DFT results

When GaIn4P2As3 in R3m is calculated with DFT-PBEsol, the theoretical E_gap is 0.00 eV. When La4PTe2Se in P2/m is calculated with DFT-HSE06, the theoretical E_gap is 0.00 eV. We ran BEEF-vdW on Ba3GeAlSn2 in Imm2 and found that its theoretical E_gap is 0.00 eV. When Zr5NbC5 in C2/m (+1.5% uniaxial deformation along [001]) is calculated with HSEsol, the theoretical E_gap is 0.00 eV. When C6H12S2 in P-1 (at 0.5 GPa) is calculated with GW (G0W0 from HSE06), the theoretical E_gap is 5.20 eV. We ran DFT-r2SCAN on AgCu2O4 in P-1 (P-1 chemical order, 67% hetero-pairs) and found that its theoretical E_gap is 0.00 eV. We ran DD-r²SCANH on CHN5O3 in Cc (-1.6% uniaxial deformation along [001]) and found that its theoretical E_gap is 7.02 eV. We ran DFT-r2SCAN on In4BiTe3 in I4/mmm and found that its theoretical E_gap is 0.00 eV. When Mo3S3Se2Te in Cm is calculated with HSE06+D3(BJ), the theoretical E_gap is 1.33 eV. We ran SG4 on C10Br8 in P21/c and found that its theoretical E_gap is 1.98 eV. When Cs2NbBr2I4 in I4/mmm is calculated with PBEsol+DMFT, the theoretical E_gap is 0.00 eV. When CdPbSeTe in P4/nmm (on the lattice of CdHgSeTe) is calculated with DFT-HSE06, the theoretical E_gap is 0.00 eV.